KMgRbSe4Zn2 (Cm, no. 8)
functional: DFT (LDA)
mixing energy relative to Rb2MgZn2Se4 and K2MgZn2Se4 in the C2/m structure: 2.288 meV per atom